{"formula": "HfSiO4", "sg": "Cmmm, orthorhombic", "case": "-1.2% biaxial strain in the (100) plane", "xc": "DFT (PBE)", "longest distance from Si to its first shell of neighbours [Å]": 1.870, "strain normal to the (100) plane [%]": 0.652}
{"formula": "TiZrBa2O6", "sg": "P4mm, tetragonal", "xc": "AM05", "remark": "doubtful: it includes the strain energy of another functional's geometry", "energy relative to the Fm-3m structure [meV/atom]": -1.01}
{"formula": "InMn2NaSe4", "sg": "I-42m, tetragonal", "xc": "PBE+U", "calculated band gap [eV]": 1.75}
{"formula": "PdIrRe6", "sg": "P-6m2, hexagonal", "xc": "DFT (r2SCAN)", "remark": "doubtful: it includes the strain energy of another functional's geometry", "formation energy [eV per atom]": -0.15}
{"formula": "ReWS2Se2", "sg": "P-6m2, hexagonal", "xc": "DFT (r2SCAN)", "remark": "doubtful: it includes the strain energy of another functional's geometry", "formation energy [eV per atom]": -0.51}
{"formula": "Nb3Hf2CN4", "sg": "Immm, orthorhombic", "xc": "DFT (PBEsol)", "density of states within about 0.2 eV of the Fermi level [states/eV per atom]": 0.396}
{"formula": "ordered AlP0.25As0.75", "sg": "Cm, monoclinic", "case": "-0.75% biaxial strain in the (001) plane", "xc": "DFT (PBEsol)", "volume [Å³ per atom]": 22.1}
{"formula": "Co3Rh", "sg": "P-6m2, hexagonal", "xc": "revPBE", "magnetic moment [μB per atom]": 1.43}
{"formula": "ZnCdMgO3", "sg": "P3m1, trigonal", "case": "-1% biaxial strain in the (11-20) plane", "xc": "DFT (PBEsol)", "remark": "doubtful", "static dielectric constant": 17.6}
{"formula": "TlMn3Te3", "sg": "P63/m, hexagonal", "xc": "DFT (PBEsol)", "density of states within about 0.4 eV of the Fermi level [states/eV per atom]": 0.669, "spin polarisation near the Fermi level [%]": 55.77, "largest spin moment on one atom [μB]": 1.099}
{"formula": "MoWS2Se2", "sg": "Pm, monoclinic", "case": "+3% biaxial strain in the (001) plane, other dimensions held", "xc": "r²SCAN+D3(BJ)", "hole mass (harmonic mean over directions) [m_e]": 0.705, "energy relative to the unstrained cell [meV/atom]": 26.93, "mean in-plane stress, positive in tension [GPa]": 7.227}
{"formula": "simple cubic Sb", "case": "at 8 GPa", "xc": "DFT (PBEsol)", "mean Fermi velocity [10⁵ m/s]": 16.77}